Simulation summary

Calculations on HgZnO2 [I-42d] with HSE06 yield a calculated Eg^dir of 0.28 eV, a calculated band gap including spin-orbit coupling of 0.24 eV and a calculated minimum vertical band gap in the presence of SOC of 0.24 eV. Calculations on Mg2Pt3O8 [R-3m, no. 166] with HSE06 yield a calculated Eg^dir of 3.57 eV, a calculated band gap including spin-orbit coupling of 3.55 eV and a calculated minimum vertical band gap in the presence of SOC of 3.60 eV. With HSE06, we obtain for Hf2ON2 [P21/c, no. 14] a calculated Eg^dir of 3.31 eV, a calculated band gap including spin-orbit coupling of 3.30 eV and a calculated minimum vertical band gap in the presence of SOC of 3.30 eV. Calculations on C12H24N2O6S2V [P1, no. 1] with r2SCAN+rVV10 yield a calculated Eg^dir of 2.36 eV. Calculations on Na2Te4O9 [P-1, no. 2] with HSE06 yield a calculated Eg^dir of 4.38 eV, a calculated band gap including spin-orbit coupling of 4.20 eV and a calculated minimum vertical band gap in the presence of SOC of 4.34 eV. Calculations on LiZrRuSb [F-43m, no. 216] with HSE06 yield a calculated Eg^dir of 2.40 eV, a calculated band gap including spin-orbit coupling of 1.89 eV and a calculated minimum vertical band gap in the presence of SOC of 2.39 eV. With HSE06, we obtain for RbGe3P3 [Pmc21, no. 26] a calculated Eg^dir of 2.13 eV and a calculated band gap including spin-orbit coupling of 1.77 eV. Calculations on EuMg3SiN4 [I41/a, no. 88] with HSE06 yield a calculated Eg^dir of 2.19 eV. With HSE06, we obtain for Mg6Sn2Ge [Immm, no. 71] a calculated Eg^dir of 0.53 eV, a calculated band gap including spin-orbit coupling of 0.25 eV and a calculated minimum vertical band gap in the presence of SOC of 0.53 eV. With HSE06, we obtain for AgTaCl6 [R-3] a calculated Eg^dir of 3.07 eV, a calculated band gap including spin-orbit coupling of 3.02 eV and a calculated minimum vertical band gap in the presence of SOC of 3.02 eV. With HSE06, we obtain for RbHClF [Ima2] a calculated Eg^dir of 6.41 eV and a calculated band gap including spin-orbit coupling of 6.40 eV. With r2SCAN+rVV10, we obtain for C15H15NO4 [P-1, no. 2] a calculated Eg^dir of 1.99 eV. With HSE06, we obtain for C30H18O6 [P-1, no. 2] a calculated Eg^dir of 2.97 eV and a calculated band gap including spin-orbit coupling of 2.95 eV. With HSE06, we obtain for CsCo(SeO4)2 [P-1, no. 2] a calculated Eg^dir of 2.90 eV. Calculations on layered LiCoO2 [R-3m] with HSE06 yield a calculated Eg^dir of 4.31 eV and a calculated band gap including spin-orbit coupling of 4.23 eV. Calculations on Ca2TaWO6 [R3, no. 146] with HSE06 yield a calculated Eg^dir of 2.07 eV.